HSE06 with spin–orbit coupling run on Zr2TiO6 in P42/mnm, electrons finished: largest ratio of power factor to scattering time at 300 K = 29 ×10¹⁰ W/(m K² s), largest ratio of power factor to scattering time at 600 K = 44 ×10¹⁰ W/(m K² s), largest ratio of power factor to scattering time at 900 K = 44 ×10¹⁰ W/(m K² s)
r2SCAN meta-GGA run on LaNiIn in P-62m, #189 finished: phonon free energy Fph(50 K) = 18 meV atom⁻¹, phonon free energy Fph(100 K) = 11 meV atom⁻¹, phonon free energy Fph(200 K) = -18 meV atom⁻¹, phonon free energy Fph(298 K) = -58 meV atom⁻¹, phonon free energy Fph(600 K) = -227 meV atom⁻¹, phonon free energy Fph(1000 K) = -510 meV atom⁻¹
r²SCAN with spin–orbit coupling run on CuInHfS4 in Imma, #74 (remark: The undoped crystal's own electrons and holes change the coefficient by 10 μV/K or more up to 10¹⁸ per cm³ at 600 K and up to 10¹⁹ at 900 K, and the second set's often at heavier doping and lower temperature too. Those values, of which some even have their sign reversed, hang on the gap, and on giving electrons and holes the same relaxation time. r2SCAN usually makes a gap too narrow. HSE06 gives these bands a gap of 1.29 eV) finished: undoped c-axis Seebeck coefficient at 300 K = -144 uV/K, undoped c-axis Seebeck coefficient at 600 K = -90 uV/K, undoped c-axis Seebeck coefficient at 900 K = -76 uV/K
HSE06 with spin–orbit coupling run on ordered Sn0.25Ge0.25Si0.5 in I-42d, #122 finished: Seebeck coefficient S (undoped, DOS scattering, 600 K) = 111 uV/K, Seebeck coefficient S (undoped, DOS scattering, 900 K) = 124 uV/K
r2SCAN meta-GGA run on MoFeGe in F-43m, #216, at T = 600 K finished: frequency below which phonons contribute 50% of κL = 130 cm^-1, frequency below which phonons contribute 90% of κL = 224 cm^-1
r2SCAN meta-GGA run on BaCu2V2O8 in I-42d, #122 finished: 1D u_rms(Ba) at 0 K = 0.039 Å, 1D u_rms(Cu) at 0 K = 0.042 Å, 1D u_rms(V) at 0 K = 0.039 Å, 1D u_rms(O) at 0 K = 0.060 Å
HSE06 with spin–orbit coupling run on SrCa3Ti4O12 in Pm, #6, mobile electrons finished: thermoelectric power at 900 K and a carrier density of 1e+18 cm⁻³ = -762 uV/K, thermoelectric power at 900 K and a carrier density of 1e+19 cm⁻³ = -563 uV/K, thermoelectric power at 900 K and a carrier density of 1e+20 cm⁻³ = -367 uV/K, thermoelectric power at 900 K and a carrier density of 1e+21 cm⁻³ = -181 uV/K
HSE06 with spin–orbit coupling run on NaCdVO4 in Cmcm, #63, mobile electrons finished: thermoelectric power at 600 K and a carrier density of 1e+18 cm⁻³ = -785 uV/K, thermoelectric power at 600 K and a carrier density of 1e+19 cm⁻³ = -587 uV/K, thermoelectric power at 600 K and a carrier density of 1e+20 cm⁻³ = -391 uV/K, thermoelectric power at 600 K and a carrier density of 1e+21 cm⁻³ = -210 uV/K
r²SCAN+U run on vanadium(III) oxyfluoride in P21, #4 finished: 1D u_rms(V) at 298 K = 0.063 Å, 1D u_rms(O) at 298 K = 0.077 Å, 1D u_rms(F) at 298 K = 0.088 Å
HSE06 hybrid DFT run on CdCl2-type nickel iodide in R-3m, #166 finished: high-frequency dielectric constant = 5.53, refractive index (RI) = 2.35, birefringence = 0.326, below-gap reflectance = 0.163, electronic part of the polarisability (αel) = 12.9 Å³ per formula unit
r2SCAN meta-GGA run on CoSF in P2/m, #10, at T = 300 K finished: median speed of heat-carrying phonons along the highest-κ direction = 2.6 km/s, median lifetime of phonons carrying heat along the best-conducting direction = 4.6 ps
r2SCAN meta-GGA run on CsCl-type PdCu, at T = 600 K finished: percentage ratio of third-order to harmonic forces under classical thermal sampling = 28, percent of heat-carrying phonon scattering due to four-phonon processes = 17, coherence contribution to lattice thermal conductivity in percent = 6
r2SCAN meta-GGA run on Th2N2Te in I4/mmm finished: 1D u_rms(Th) at 298 K = 0.068 Å, 1D u_rms(N) at 298 K = 0.078 Å, 1D u_rms(Te) at 298 K = 0.103 Å
r²SCAN+rVV10 run on BaIn2Te4 in P4/nbm, #125 finished: 1D u_rms(Ba) at 0 K = 0.045 Å, 1D u_rms(In) at 0 K = 0.043 Å, 1D u_rms(Te) at 0 K = 0.043 Å
r2SCAN meta-GGA run on 1T-rhodium ditelluride finished: Drude plasma frequency = 5.0 eV, root mean square electron velocity on the Fermi surface = 0.64 ×10⁶ m/s, N_↑(EF) + N_↓(EF) = 0.57 per eV per atom, electron–phonon mass-enhancement parameter λ = 0.85, electron–phonon transport coupling constant λtr = 0.84, median phonon energy weighted by α_tr²F(ω)/ω = 8.9 meV
r2SCAN meta-GGA run on BaAg2VS4 in I222, #23 finished: mean phonon frequency = 164 cm^-1, first-moment Debye temperature = 314 K, largest phonon band gap = 49 cm^-1, phonon zero-point energy EZP = 30.5 meV atom⁻¹, constant-volume specific heat (Cv, 298 K) = 0.348 kJ/(kg K)
r2SCAN meta-GGA run on SrGaSbO in P63mc, #186 (remark: signs depend on the cell's orientation) finished: r51 Pockels coefficient = 1.57 pm/V, r33 Pockels coefficient = 1.15 pm/V, r13 Pockels coefficient = 0.56 pm/V
r²SCAN+rVV10 run on CaY2Te4 in Imma, #74 finished: maximum phonon frequency = 221 cm^-1, ωLO,max at Γ = 221 cm^-1, mean phonon frequency = 116 cm^-1, first-moment Debye temperature = 223 K, largest phonon band gap = 0 cm^-1, phonon zero-point energy EZP = 21.7 meV atom⁻¹
r2SCAN meta-GGA run on ScHfTaO6 in P42nm, at 300 K finished: lattice thermal conductivity along the a axis = 10 W/(m·K), lattice thermal conductivity along the b axis = 10 W/(m·K), κL along c = 10 W/(m·K)
r2SCAN meta-GGA run on TlCuPO4 in C2/c, #15, at T = 600 K finished: lattice thermal conductivity along the a axis = 0.72 W/(m·K), lattice thermal conductivity along the b axis = 1.0 W/(m·K), κL along c = 0.55 W/(m·K)
r2SCAN meta-GGA run on B2 MnNi in Pm-3m, at 600 K finished: percentage ratio of third-order to harmonic forces under classical thermal sampling = 19, percent of heat-carrying phonon scattering due to four-phonon processes = 24, coherence contribution to lattice thermal conductivity in percent = 1
r²SCAN+rVV10 run on Zr2TiS6 in C2/m, #12 finished: 1D u_rms(Zr) at 298 K = 0.102 Å, 1D u_rms(Ti) at 298 K = 0.140 Å, 1D u_rms(S) at 298 K = 0.091 Å
r2SCAN meta-GGA run on wurtzite Ge0.5Si0.5 finished: 1D u_rms(Ge) at 298 K = 0.078 Å, 1D u_rms(Si) at 298 K = 0.079 Å
r²SCAN+rVV10 run on BeIn2Se4 in I-42m, #121, at T = 300 K finished: lattice component of thermal conductivity (κl) = 6.9 W/(m·K), isotopically pure lattice thermal conductivity = 7.0 W/(m·K), lattice thermal conductivity κL for 100 nm grains = 3.4 W/(m·K), lattice thermal diffusivity (D_lat) = 4.6 mm²/s, volumetric heat capacity at constant volume = 1.48 MJ/(m³ K), heat-capacity-weighted anharmonic linewidth-to-frequency ratio in percent = 1.1